DFT results

Within RPBE, substitutional Ti on Ni sites at the (110) twin boundary of MnP-type NiSi (areal solute density 1/0.68 nm⁻²) (remark: not checked against measurements; the fracture surfaces are metastable) is found to have a Rice-Wang embrittlement energy per solute atom, signed negative for embrittlers and positive for cohesion enhancers, solute at its lowest-energy site on either fracture surface of -0.39 eV.
the interfacial F interstitial in the coincidence cell of tetragonal WSi2(110) on Ta-terminated WC-type TaN(0001) (interfacial solute density of one atom per 0.71 nm², 4:9 surface cells in coincidence at 0.2°, TaN side strained by 3.1% and 2.3%) was studied in PBEsol (remark: the same calculation in r2SCAN missed its lab check; an idealized interface, with no sites tried inside the TaN; the conductor would break within itself first), where its effect of solute on work of separation, per solute atom, Rice-Wang (positive = cohesion-enhancing, negative = embrittling), WSi2-side fracture surface carrying the solute equals -2.66 eV.
Within PBEsol, Cu(Ag) Σ11 (113)/[1-10] symmetric tilt grain boundary, fcc Cu host with Ag at the boundary (areal solute density 1/0.85 nm⁻²) (remark: only its sign in r2SCAN was checked against measurements) is found to have a Rice-Wang embrittlement energy per solute atom, signed negative for embrittlers and positive for cohesion enhancers, solute at its lowest-energy site on either fracture surface of -0.45 eV.
interstitial O at the coincidence interface of NiAl(110) with O-terminated α-quartz SiO2(0001) (interfacial solute density of one atom per 1.74 nm², 15:8 surface cells in coincidence at 30°, SiO2 side strained by 2.9% and 0.8%) was studied in r2SCAN (remark: this method missed its lab check; an idealized interface, with no sites tried inside the SiO2; the partner has distorted; the fracture surfaces are metastable; the conductor would break within itself first; the bare oxygen-rich face may have a lower form), where its effect of solute on work of separation, per solute atom, Rice-Wang (positive = cohesion-enhancing, negative = embrittling), NiAl-side fracture surface carrying the solute equals -0.80 eV and its ΔW_sep (solute on the NiAl fracture surface) equals -0.07 J m⁻².
Within r2SCAN, interstitial F at the Σ9 (221)[1-10] symmetric tilt grain boundary in fluorite CoSi2 (areal solute density 1/1.27 nm⁻²) (remark: not checked against measurements) is found to have a Rice-Wang embrittlement energy per solute atom, signed negative for embrittlers and positive for cohesion enhancers, solute at its lowest-energy site on either fracture surface of -2.92 eV, a change in the Griffith work of interfacial separation due to the solute (most stable site on either fracture surface) of -0.37 J m⁻² and a surface segregation energy from an interstitial site in bulk CoSi2, solute at its most stable site on either fracture surface (negative if bound) of -4.49 eV.
Within RPBE, interstitial N at the (101) twin boundary in C54 TiSi2 (one solute atom per 0.80 nm², with a the shortest axis and c the longest) (remark: not checked against measurements) is found to have a Rice-Wang embrittlement energy per solute atom, signed negative for embrittlers and positive for cohesion enhancers, solute at its lowest-energy site on either fracture surface of -2.04 eV.
the bcc Mo Σ13 (510)[001] symmetric tilt grain boundary containing Re (areal solute density 1/0.76 nm⁻²) was studied in r2SCAN (remark: only its sign was checked against measurements), where its Rice-Wang embrittlement energy per solute atom, signed negative for embrittlers and positive for cohesion enhancers, solute at its lowest-energy site on either fracture surface equals 0.16 eV and its change in the Griffith work of interfacial separation due to the solute (most stable site on either fracture surface) equals 0.03 J m⁻².
Ti at the coincidence interface of Ru(0001) with Ti(0001) (one solute per 1.01 nm² of interface, lattice-matched at 16:13 surface cells with a 13.9° twist, mismatch strain of 2.2% and 2.2% taken up by Ti) was studied in r2SCAN (remark: this method missed its lab check; an idealized interface, with no sites tried inside the Ti; the conductor would break within itself first), where its ΔW_sep per solute atom (Rice-Wang), solute on the Ti fracture surface, negative for embrittlement equals 2.15 eV and its change in work of separation per area for cleavage that leaves the solute on titanium equals 0.34 J m⁻².